Computed values

With optB88-vdW//rev-vdW-DF2, we obtain for the reaction Ti(N(CH3)2)2CpN* + H* → Ti(N(CH3)2)CpN* + HN(CH3)2* on N/Ti-terminated TiN(100) (remark: the same calculation in rev-vdW-DF2 missed its lab check) a reaction barrier referenced to the separately adsorbed reactants of 1.02 eV.
Calculations on the gas-phase ion-pair formation e⁻ + Re(O)H → ReH⁺ + O⁻ + e⁻ with B2GP-PLYP-D3(BJ)//ωB97X-D3(BJ) (remark: not checked against measurements; includes a large, rough spin-orbit shift; a ground state's spin is unsure) yield a reaction threshold energy from thermochemistry at 0 K of 12.66 eV.
With r²SCAN+rVV10, we obtain for a cluster of 2 Ir atoms on a 4H-SiC(0001) surface whose top-layer Si atoms are each terminated by a single H (lowest form found, including any reaction with the surface) (remark: this method missed its lab check; it reacts with the surface, and a lower structure may well be missing) an average adatom–adatom binding energy per atom of the cluster, isolated-adatom reference (positive = attractive) of 0.55 eV, a formation energy per atom relative to the bulk metal of 2.29 eV and a mean adsorption energy per atom relative to free atoms (positive = exothermic) of 5.29 eV.
Calculations on gaseous CH3GeNO (SMILES O=C=[N][GeH3]) (from the crystal with space group Pnma, 4 formula units per primitive cell) with rev-vdW-DF2 yield a dipole moment μ of 3.13 D and a d$_{avg}$(Ge–N) of 1.846 Å.
Calculations on the second intermediate in the aqueous cleavage of the Si-F bond of SiF3-F by NH3 (3 further explicit waters, etchant at 1 mol/L, associative path; at this point: adduct) with B3LYP-D4/C-PCM yield a distance between the central Si and the leaving F of 1.662 Å, a d(Si–O) of the new bond of 1.805 Å and an angle between the newly bound group and the leaving group at the reaction center of 177 degrees.
Calculations on a neutral Tc atom interacting with a neutral Tl atom in vacuum (lowest electronic state found, relative to the separate atoms) with scalar-relativistic r²SCAN (remark: not checked against measurements; r2SCAN's free Tc atom has a configuration that isn't the lowest in CCSD(T); lacks spin-orbit coupling, which matters here) yield an interaction energy at a separation of 1.1 Å of 183.8 eV, an interaction energy at a separation of 1.2 Å of 121.2 eV, an interaction energy at a separation of 1.3 Å of 80.65 eV, an interaction energy at a separation of 1.4 Å of 54.01 eV, an interaction energy at a separation of 1.5 Å of 36.05 eV and an interaction energy at a separation of 1.6 Å of 23.70 eV.
Calculations on interstitial Ir in beta-Si3N4 (space group P63/m) (charge -1, atom: N with 3 Si at 1.73 to 1.82 Å and 1 Ir at 2.15 Å, 2.2 Å from the defect) with DFT (r2SCAN) yield a ground-state partial charge on nitrogen from Bader analysis of -2.16 e and a Δq$_{Bader}$(N) relative to the pristine bulk of 0.15 e.
With HISS, we obtain for one excess H2O in molecular or dissociated (2 OH) form in a-InGaZnO (In/Ga/Zn = 1/1/4) (mean over sites beside voids) (remark: a learned potential made the glass; not checked against measurements, and a related check on crystals missed) an energy difference ΔE (two hydroxyls minus intact molecule) of -0.79 eV.
With DFT (r2SCAN), we obtain for Rh on a lattice site in cubic copper (Cu) (space group Fm$\bar{3}$m, cubic) (108-site supercell) a magnetic moment on the Rh atom of 0.00 Bohr magnetons.
Calculations on one iridium atom adsorbed on the (111) surface of iridium already carrying 5.8 iodine atoms per square nanometer (1.03 nm² cell) with rev-vdW-DF2 yield a net QTAIM charge on the adsorbate of -0.07 e, an adsorbate-induced work function change of 0.01 eV and a wavenumber of the stiffest harmonic adsorbate mode of 136 cm⁻¹.
With HSE06-D3(BJ)//r²SCAN+rVV10 with a CCSD(T) cluster correction, we obtain for the reaction Si2H6(g) → SiH3* + SiH3* (dissociative adsorption) at the two atoms of one dimer (bare Si and bare Si) on otherwise H-covered Si(001)-2×1, with one Ge atom in the nearest like top site that isn't bonded to the site (2.36 nm² cell) (remark: not checked against measurements) an energy of adsorption before reaction, with negative values for bound states of -0.42 eV and a ΔE$_{rxn}$ from the separated reactants to the product of -2.76 eV.
Calculations on the dissociation of ScCl$_3$(CO)⁺ into ScCl$_3$⁺ and CO in the gas phase with ωB97M-V//ωB97X-D3(BJ) (remark: not checked against measurements) yield an energy change on dissociation at 0 K of 0.95 eV.
With transition-state theory on optB88-vdW//r²SCAN+rVV10, we obtain for 1-hexene adsorbed on methylated a-SiO$_2$ representing SiOCH, with surface densities of 2.8 nm⁻² for Si-CH$_3$ and 1.4 nm⁻² for OH (1.45 nm² cell, gas at 10 Pa) (remark: not checked against measurements; one patch of a glass that a learned potential made; the slab may have a lower form) a common logarithm of the fraction of sites occupied by the intact molecule at equilibrium at 250 °C, disregarding reactions of -5.5.
With rev-vdW-DF2, we obtain for the band of the Hf-O stretch of OH bonded to two Hf (mixed with the skeletal bend at Hf bonded to two Cl and four O; one mode per cell) at the reacting site after the step O-HfCl3* + H2O → O-HfCl2(OH)* + HCl (earlier: HfCl4 binds at O-H and loses Cl as HCl) on hydroxylated ($\bar{1}$11) surface of monoclinic HfO$_2$ with 2.3 terminal OH/nm² and 2.3 bridging OH/nm² (1.3 nm² cell) (remark: the product may have lower forms) an average length of the stretching bonds of 2.162 Å.
With DFT-PBEsol, we obtain for antipolar orthorhombic (Pbca) ZrO2 with Sc on 6.25% of the cation sites and compensating vacancies on 1.56% of the O sites (clamped to the polar phase's (001) plane at +1% biaxial strain, in its own lowest orientation, one quasi-random Zr30Sc2O63 cell) (remark: not checked against measurements) an energy relative to the polar orthorhombic Pca2_1 film of -11.6 meV per formula unit.
With HSE06 on r²SCAN geometries, we obtain for a Zn atom (neighbours O at 1.87, 1.96 and 1.98 Å; nearest metal Ga at 2.78 Å; 1.92 Å from the defect) at an O vacancy (charge +1; the missing O was bonded to 2 In and 1 Zn; nearest metals Zn at 1.9 Å, In at 2.0 Å, In at 2.0 Å, Ga at 3.3 Å and Zn at 3.6 Å) in melt-quenched amorphous InGaZnO$_4$ (quench rate 3 K/ps) (remark: not checked against measurements; a learned potential made the glass; the isotropic part lacks core polarization; this form is never the stable one in HSE06) a contact hyperfine coupling to the Zn-67 nucleus of 70.2 MHz, a principal value of A(⁶⁷Zn) with the smallest magnitude of 64.0 MHz, a ⁶⁷Zn hyperfine tensor eigenvalue of second-largest magnitude of 67.3 MHz and a ⁶⁷Zn hyperfine principal value (largest in magnitude) of 79.4 MHz.
Calculations on H$_2$O/SrO-terminated tetragonal SrTiO$_3$(001) (clean) (coverage 0.83 per nm², intact) with HSE06-D3//r²SCAN+rVV10 (remark: the real surface's reconstruction is left out; at best metastable, as a reacted form is lower in r2SCAN+rVV10) yield an adsorbate binding energy E$_b$ (more negative = stronger binding) of -1.11 eV.
Calculations on the gas-phase ion-pair formation e⁻ + CoCp(OH2) → CoCp⁻ + H2O⁺ + e⁻ with B2GP-PLYP-D3(BJ)//ωB97X-D3(BJ) (remark: not checked against measurements; a structure keeps a stray imaginary mode) yield a reaction threshold energy from thermochemistry at 0 K of 12.56 eV.
Calculations on a surface O atom (bonded to 2 La, and to Hf of the adsorbate; 0.3 Å below the adsorbate-free surface's top heavy atom) beside the adsorbed product of the step O-H* + Hf(NMe2)4 → O-Hf(NMe2)3* + HNMe2 on hydroxyl-terminated hexagonal La$_2$O$_3$(0001) with a surface OH density of 10.0 nm⁻² (coverage 0.83 per nm²) with PBEsol ΔSCF on r²SCAN+rVV10 geometries (remark: its lab check passed, but had no case like this; one of several forms of this termination; the surface is metastable, as it has a lower form; the substrate's O line converged slowly; the product may have lower forms; a little less sure, as it converged slowly) yield an O 1s core-level shift with respect to the substrate line of 0.17 eV.
With rev-vdW-DF2, we obtain for the reaction NH2NH* → NH2N* + H* on Mo/N-terminated β-Mo2N(001) (remark: not checked against measurements) an energy of reaction with all species adsorbed separately of -0.12 eV.
With DFT (r2SCAN), we obtain for Se on O's site in Si2ON2 (space group Cmc21) a N$_{unpaired}$ (q = +1) of 1, a N$_{unpaired}$ (q = 0) of 0.0 and a m$_{loc}$(Se), q = +1, PAW-sphere projection of 0.44 Bohr magnetons.
Calculations on the reaction GeH4(g) + Cl* → H* + GeH3Cl(g) (exchange with a surface group; the two bonds swap partners) at a surface Sn atom next to Ge on Cl-covered Ge(001)-2×1 (2.56 nm² cell) with RPBE//r²SCAN+rVV10 (remark: not checked against measurements) yield a surface reaction barrier from the adsorbed reactant, E$_{act}$ of 1.50 eV, an E$_{TS}$ relative to separated reactants of 1.84 eV, an E$_b$,rev referenced to the adsorbed products of 0.99 eV and an energetic span δE, max(E$_j$ − E$_i$) with state j after state i, desorption included of 1.84 eV.
Calculations on the ion-pair channel e⁻ + P(CF$_3$)$_2$(g) → P(CF$_3$)⁺(g, rearranged) + CF$_3$⁻(g) + e⁻ with r²SCAN-D4//ωB97X-D3(BJ) (remark: not checked against measurements) yield a reaction threshold energy from thermochemistry at 0 K of 9.24 eV.
Calculations on an R-type H-MoTe$_2$ homobilayer with AbA BcB registry (at +4% biaxial strain, sites lettered from the bottom, anions in capitals) with r²SCAN+rVV10 (remark: not checked against measurements) yield a vertical distance between the nearest atomic planes of adjacent layers of 3.463 Å, a potential step (top vacuum minus bottom vacuum) of -70.4 mV, a rigid-layer shear (C) mode frequency of 15.6 cm⁻¹, a layer-breathing mode (LBM) frequency for rigid layers of 24.0 cm⁻¹, a K-point splitting of the top two valence bands of 77 meV and an average electrostatic potential at the top-layer atoms relative to the bottom-layer atoms of -68.4 mV.